DFT results

formula	case	method	remark	result
Ni on the Ru site at the Σ3 (112)[1-10] symmetric tilt grain boundary of CsCl-type RuAl	boundary loaded with 4.59 solute atoms per nm²	r²SCAN + Landauer transport	this method missed its lab check on pure metals' clean boundaries; the solute hardly binds there; the solute's site lies off the boundary plane; the solute changed the boundary's structure; may not be converged	solute-induced increase in specific grain boundary resistance 0.494 fΩ m²; area-specific resistance 1.15 fΩ m²; mean reflection coefficient for electrons 61.1 %; G/A (Landauer) 0.5317 ×10¹⁵ S/m²
chlorine-containing Σ = 3 (110) twist boundary in body-centred cubic Mo	substitutional at Mo site, 2.37 solute atoms/nm²	PBEsol + Landauer transport	the same calculation in r2SCAN missed its lab check on pure metals' clean boundaries; the solute changed the boundary's structure; may not be converged	solute-induced increase in specific grain boundary resistance 0.315 fΩ m²; area-specific resistance 1.06 fΩ m²; mean reflection coefficient for electrons 55.8 %; G/A (Landauer) 0.5286 ×10¹⁵ S/m²
N interstitial at the asymmetric 70° (10 -6 -4 1)/(8 -6 -2 -9) grain boundary in hcp Ru	stability rank 67 (of 130 sites, from the most stable down) by ML interatomic potential, 0.99 solute atoms per nm² of area	LAK + Landauer transport	the same calculation in r2SCAN missed its lab check on pure metals' clean boundaries	solute-induced increase in specific grain boundary resistance 0.061 fΩ m²; area-specific resistance 0.826 fΩ m²; average probability that an electron coming from the (10 -6 -4 1) grain is reflected 53.8 %; average probability that an electron coming from the (8 -6 -2 -9) grain is reflected 59.4 %; G/A (Landauer) 0.6853 ×10¹⁵ S/m²
C solute at the Σ9 (114)[1-10] STGB in fcc Cu	interstitially segregated, 0.92 solute atoms per square nanometre	PBEsol + Landauer transport	the same calculation in r2SCAN missed its lab check on pure metals' clean boundaries; a lower structure may exist; may not be converged	solute-induced increase in specific grain boundary resistance 0.11 fΩ m²; area-specific resistance 0.228 fΩ m²; mean reflection coefficient for electrons 20.6 %; G/A (Landauer) 0.9020 ×10¹⁵ S/m²
Cl at the Σ5 (210)[001] symmetric tilt grain boundary in fcc Ir	substituting for Ir, 3.03 solute atoms per nm²	PBEsol + Landauer transport	the same calculation in r2SCAN missed its lab check on pure metals' clean boundaries	solute-induced increase in specific grain boundary resistance 0.126 fΩ m²; area-specific resistance 0.577 fΩ m²; mean reflection coefficient for electrons 54.3 %; G/A (Landauer) 0.9422 ×10¹⁵ S/m²
Zn substituting for Al at the Σ5 (310)[001] symmetric tilt grain boundary in CsCl-type NiAl	1.29 solute atoms per nm²	LAK + Landauer transport	the same calculation in r2SCAN missed its lab check on pure metals' clean boundaries; may not be converged	solute-induced increase in specific grain boundary resistance -0.025 fΩ m²; area-specific resistance 0.570 fΩ m²; mean reflection coefficient for electrons 36.2 %; G/A (Landauer) 0.6361 ×10¹⁵ S/m²
phosphorus substituted for silicon at the (011) twin boundary in MnP-structured NiSi	boundary loaded with 3.01 solute atoms per nm²	LAK + Landauer transport	the same calculation in r2SCAN missed its lab check on pure metals' clean boundaries; may not be converged	solute-induced increase in specific grain boundary resistance 0.010 fΩ m²; area-specific resistance 1.90 fΩ m²; mean reflection coefficient for electrons 51.5 %; G/A (Landauer) 0.2715 ×10¹⁵ S/m²
Co substituting for Si at the Σ3 (112)[1-10] symmetric tilt grain boundary in fluorite CoSi2	2.89 solute atoms per nm²	r²SCAN + Landauer transport	this method missed its lab check on pure metals' clean boundaries; what a magnetic solute adds depends strongly on the functional; the functionals differ on the solute's moment; may not be converged	solute-induced increase in specific grain boundary resistance 0.29 fΩ m²; area-specific resistance 2.00 fΩ m²; mean reflection coefficient for electrons 61.9 %; G/A (Landauer) 0.3092 ×10¹⁵ S/m²
Ta at the Σ11 (113)[1-10] symmetric tilt grain boundary in fcc Rh	substitutional at Rh site, 8.35 solute atoms/nm²	LAK + Landauer transport	the same calculation in r2SCAN missed its lab check on pure metals' clean boundaries; the solute hardly binds there; the solute's site lies off the boundary plane; may not be converged	solute-induced increase in specific grain boundary resistance 0.478 fΩ m²; area-specific resistance 0.664 fΩ m²; mean reflection coefficient for electrons 61.3 %; G/A (Landauer) 0.9230 ×10¹⁵ S/m²